Calculated properties

1. Bi1 Pd6 Sc1 (P4/mmm, #123): r2SCAN average Bader volume per Sc atom 9.9 Å3, average Bader volume per Pd atom 17.2 Å3, average Bader volume per Bi atom 18.6 Å3
2. Na3 Np2 Sc1 Se6 (C2/m, #12): r2SCAN+rVV10 energy above the hull (EAH) 14 meV/atom, E_coh 4.56 eV per atom, density 5.81 g/cm3, E_form (SOC) -1.725 eV per atom
3. La4CoSnSb (Cmcm): r2SCAN average Bader volume per La atom 25.6 Å3, average Bader volume per Co atom 20.0 Å3, average Bader volume per Sn atom 49.6 Å3, average Bader volume per Sb atom 48.5 Å3
4. B1 O9 Sm3 W1 (P63, #173): r2SCAN minimum B–O interatomic distance 1.37 Å, minimum W–O interatomic distance 1.87 Å, minimum Sm–O interatomic distance 2.31 Å
5. Tl2ScInI6 (R3): r2SCAN+rVV10 indium 5p occupation number per atom 1.0, iodine 5p occupation number per atom 5.3, centre of gravity of the occupied I 5p states with respect to the top of the valence band -2.11 eV
6. As1 Co2 N1 Sr1 (Cmcm, #63): r2SCAN formation energy -0.49 eV per atom
7. Hf2Nb2Au (I4/mmm): r2SCAN reflectance at 450 nm 55 %, reflectance at 550 nm 58 %, reflectance at 633 nm 57 %, reflectance at 650 nm 56 %
8. Sn4As3 (R-3m): r2SCAN+rVV10 spectral extent of optical hyperbolicity 0.00 eV, average imaginary part of the interband relative permittivity (800–2500 nm) 46